Computed values

hybrid DFT (HSE06) run on K4AuI2Cl (Cmmm) finished: V/N = 41.4 Å³ per atom